| Compound | Symmetry | Theory | Computed E_gap [eV] |
|---|---|---|---|
| L12 Pt3Cu | Pm-3m | LDA | 0.00 |
| intermetallic RhPtNi2Cu4 | Fmm2 | r2SCAN | 0.00 |